Computed values

LAK on r2SCAN geometries gives an O atom (bonded to 1 In, 1 Ga and 1 Zn at 1.85 to 2.12 Å) in amorphous InGaZnO<sub>4</sub> (defect-free, melt-quenched sample 7) (remark: such values missed their lab check; a learned potential made the glass) a ¹⁷O quadrupolar coupling constant C_Q of 4.74 MHz.